Calculated properties

β-lithium iron phosphate, point defect Ga_{Fe}, 1 in 4
functional: rMS-RPBEl
net spin magnetic moment per cell: 11 μB
maximum atom-resolved spin moment: 3.512 μB

alpha-quartz silica, point defect Bi_{Si}, 1 in 9
functional: r2SCAN
substitution energy: 7.81 eV

MgPd3O6 (space group Cmmm), neutral Mg vacancy, 40-atom cell, from the pure elements
functional: MACE-MPA-0 (machine-learned potential)
formation enthalpy: 7.10 eV

IrPd7 (space group Fm-3m), neutral Ir vacancy, 32-atom cell, Ir-rich
functional: r²SCAN+SOC
formation enthalpy: 1.05 eV

Al1 Cu2 In1 S2 Se2 (space group C2)
functional: HSE06
calculated smallest valence-to-conduction band gap at the same k-point: 1.787 eV

Mg2LaNbN4 (space group Pmn21), Se substituting for N (site 3 of 3), 1 in 16
functional: DD-RSH-CAM
calculated widest DOS gap near the Fermi level E_F: 1.732 eV
calculated HOMO-LUMO energy gap ΔE_HL: 1.342 eV
net spin magnetic moment per cell: 1 μB
maximum atom-resolved spin moment: 0.267 μB

PbS (space group P21/m), (010) surface, 8.0 Å film
functional: WC
E_vac − E_VBM: 4.66 eV
measured: PbS (Fm-3m): ionisation energy = 5 eV (photoemission threshold)

(11-20) Cu2 Sn1 Sr1 surface (space group R-3m), 8.9 Å film
functional: r2SCAN
WF: 3.67 eV

Co7 Pt1 (space group Fm-3m)
functional: r2SCAN
net magnetization: 1.71 μB per atom

Hf2 Pd1 Pt3 (space group P4mm)
functional: r2SCAN
E_f: -1.06 eV/atom

(11-20) Cr1 N2 W1 surface (space group R3m), 4.3 Å film
functional: vdW-DF-cx
remark: not the ground state
WF: 4.12 eV

K5 Li3 O4 (space group P-43m)
functional: r2SCAN
CBM effective mass: 0.46 mₑ

RaThN2 (space group P63/mmc)
functional: DD-RSH-CAM
calculated widest DOS gap near the Fermi level E_F: 1.337 eV
calculated HOMO-LUMO energy gap ΔE_HL: 1.337 eV

Ge6 Hf4 Ru7 (space group Im-3m), point defect Ru_{Hf}⁰, 34-atom cell
functional: PBEsol
electronic density of states near the Fermi level (within about 0.4 eV): 0.688 states/eV per atom

Ag5 Cu4 (space group I4/mmm)
functional: r²SCAN+SOC
remark: doubtful: it includes the strain energy of another functional's geometry
E_f: 0.05 eV/atom

B1 I12 Zr6 (space group R-3), point defect B_{i}⁰, 38-atom cell, from the pure elements
functional: r²SCAN+SOC
remark: doubtful: it includes the strain energy of another functional's geometry
formation enthalpy: 1.09 eV

V2 W7 (space group P-3m1)
functional: r2SCAN
lattice parameter a: 4.417 angstrom
unit-cell edge length c: 8.145 angstrom
crystallographic density D_x: 16.76 g/cm^3
mean nearest-neighbour (NN) spacing: 2.703 angstrom
minimum distance between any two atoms: 2.703 angstrom

(110) Ru4 Ta1 Ti3 surface (space group P4/mmm), 8.7 Å film
functional: r2SCAN
electronic density of states near the Fermi level (within about 0.2 eV): 0.647 states/eV per atom

CdO (cadmium oxide) (space group I4/mcm), point defect N_{O}, 1 in 16
functional: TM
remark: doubtful: it includes the strain energy of another functional's geometry
substitution energy: 4.54 eV

(11-20) Au2 Mg1 Y1 Zn2 surface (space group P-3m1), 6.7 Å film
functional: HSEsol
electronic density of states near the Fermi level (within about 0.2 eV): 0.542 states/eV per atom

Cd3 Se2 Te1 (space group I-4m2)
functional: Stillinger-Weber (force field)
elastic constant C44: 30.70 GPa
Poisson's ratio (Hill): 0.274
longitudinal wave velocity of the polycrystalline aggregate: 3.792 km/s
polycrystalline transverse sound velocity: 2.115 km/s
Debye temperature derived from elastic moduli: 226.4 K

Pd6 Sn1 Te2 (space group P31m), point defect Cl_{Te}, 1 in 12
functional: PBEsol
substitution energy: 0.77 eV

Au1 In1 (space group P6_3/mmc)
functional: r²SCAN+SOC
remark: doubtful: it includes the strain energy of another functional's geometry
E_f: -0.29 eV/atom
measured: Au1 In1 (phase not stated): formation enthalpy = -10.8 kcal/mol (298.15 K)

SnAsTe3, sheet
functional: PBEsol
electronic density of states near the Fermi level (within about 0.4 eV): 0.433 states/eV per atom

(11-20) I1 K1 O6 Pt1 surface (space group P312), 5.2 Å film
functional: HSE06
E_vac − E_VBM: 7.15 eV

(10-11) Ir4 Ru1 surface (space group R-3m), 7.0 Å film
functional: HSE06
WF: 5.20 eV

Ga3 Mn2 (space group P4/m), point defect Pb_{Ga} (next to 8 Ga and 4 Mn), 1 in 18
functional: r2SCAN
substitution energy: 1.91 eV

(010) C1 Ge1 Si1 Sn1 surface (space group Pmm2), 9.4 Å film
functional: HSE06
calculated band-gap energy: 0.00 eV

(010) Ir1 Rh1 W1 surface (space group P2_1/m), 8.7 Å film
functional: r2SCAN
WF: 5.12 eV

Y5SbSe4 (space group C2/m), Br substituting for Se (site 2 of 2), 1 in 20
functional: PBEsol
remark: doubtful
substitution energy: 1.47 eV

Br1 I2 Nb1 O1 (space group C2), point defect V_{O}⁰, 30-atom cell, from the pure elements
functional: optPBE-vdW
remark: doubtful: it includes the strain energy of another functional's geometry
formation enthalpy: 5.14 eV

(010) Pt2 Ta1 surface (space group Immm), 9.8 Å film
functional: r²SCAN+SOC
WF: 4.79 eV